DFT (LDA) run on Ru, slab model of the (111) surface, about 13 Å thick finished: WF = 5.39 eV
DFT-PBEsol run on BiSScTe2 in R3m, No. 160, isolated sheet, 1 layer finished: hole conductivity effective mass (directional harmonic mean) = 0.386 m_0
DFT-PBE run on Mg3O4Zn, slab model of the (100) surface, about 8 Å thick, with Cu for the outermost Mg finished: density of states N(E) averaged over approximately EF ± 0.2 eV = 0.374 states/eV per atom, near-EF spin polarization = -11.45 %, largest single-site spin moment (m_max) = 0.120 μB
MS2 run on rock-salt SnTe in Fm-3m, No. 225, (1 1 0) surface plane, 4.5 Å film finished: electron affinity (EA) = 3.82 eV; vs measured: SnTe (Fm-3m): electron affinity 4.2 eV (8e+20 carriers per cm³, from Al-Al2O3-SnTe junction, tunnelling)
DFT-PBEsol run on CoGeRuSi in P21, No. 4 finished: a = 4.631 Å, unit-cell edge length b = 4.613 Å, c = 4.694 Å, D_calc = 8.636 g cm⁻³, ⟨dNN⟩ = 2.358 Å, cell angle beta (conventional cell) = 90.36 deg
DFT (LDA) run on In2LiRu in Fm-3m, No. 225 finished: density of states N(E) averaged over approximately EF ± 0.4 eV = 0.468 states/eV per atom
DFT (LDA) run on berndtite (S2Sn) in P-3m1, No. 164, isolated sheet, 4 layers finished: energy of cleavage = 0.17 J/m^2
PET-MAD-S 1.6 (machine-learned potential) run on MoSi8W3 in Immm, No. 71, (0 1 0) surface plane, 11.8 Å film finished: surface energy γ = 2.15 J/m^2
optB88-vdW run on BiSbSe2Te in R3m, No. 160, isolated sheet, 2 layers finished: energy of cleavage = 0.41 J/m^2
DFT-PBEsol run on Pb6SeTe5 in P-1, No. 2 finished: calculated largest energy gap near the Fermi level = 0.685 eV, calculated highest occupied to lowest unoccupied eigenvalue gap = 0.685 eV
MS2 run on GeSiW in I4mm, No. 107 finished: density of states N(E) averaged over approximately EF ± 0.2 eV = 0.153 states/eV per atom, average band velocity magnitude at EF = 5.033 10⁵ m/s
DFT-r2SCAN run on O2Ti(B) in C2/m, No. 12, (0 0 1) surface plane, 12.4 Å film finished: surface energy γ = 0.62 J/m^2; vs measured: TiO2 (rutile, P42/mnm): mean surface energy 2.2 J/m² (calorimetry)
DFT-PBEsol run on TaSiC2 in P63mc (remark: without LO-TO splitting) finished: top zone-centre optical mode = 712 cm⁻¹
DFT-PBEsol run on Co3Cu in I4/mmm, No. 139, (1 0 0) surface plane, 3.5 Å film finished: surface energy γ = 2.44 J/m^2
DFT-PBEsol run on AlFe, slab model of the (110) surface, about 8 Å thick, with Ti for the outermost Al finished: ⟨dNN⟩ = 2.464 Å, vertical height h between the lowest and highest atoms = 6.159 Å, substituent–host nearest-neighbor distance in the film = 2.462 Å
optB88-vdW run on Ga7Te10 in R32, No. 155, neutral vacant gallium site (site 1 of 3), 34-atom cell, Te-rich (remark: doubtful: it includes the strain energy of another functional's geometry) finished: E_form = 1.34 eV
DFT-PBEsol run on SeTeZn2 in R3m, No. 160, neutral zinc-on-selenium antisite, 28-atom cell (remark: doubtful: the moment doesn't fit the electron count, so bands are partly filled on this k-mesh) finished: total spin magnetic moment of the cell = 1.546 μB, largest single-site spin moment (m_max) = 0.171 μB
DFT-PBEsol run on MgHg2 in C2/m finished: shortest interatomic distance d_min = 2.953 Å
WC run on Hg3S4Zn in P-43m, No. 215 (remark: doubtful: it includes the strain energy of another functional's geometry) finished: excess enthalpy over a mechanical mixture of F-43m ZnS and F-43m HgS = 12.50 meV/atom
PW91 run on Al5GaN6 in P31m, No. 157, (10-10) surface plane, 14.1 Å film finished: electron affinity (EA) = 2.90 eV
DFT-PBE run on zircon-type HfO4Si, zirconium replacing hafnium, 1 in 6 finished: a = 6.630 Å, c = 6.010 Å, average distance from the dopant site to its 8 nearest neighbors = 2.213 Å, change in cell volume per atom = 0.346 %
DFT-PBE run on InGa2AlO6 in R3 finished: hole conductivity effective mass (directional harmonic mean) = 1.650 m_0
WC run on HfO8Si2Zr in I-4m2, No. 119, neutral native oxygen interstitial, 36-atom cell, from the pure elements (remark: doubtful: it includes the strain energy of another functional's geometry) finished: E_form = 1.95 eV
SevenNet-0 (machine-learned potential) run on HfO6Ta2 in P-3m1, No. 164, (10-10) surface plane, 6.3 Å film finished: surface energy γ = 0.65 J/m^2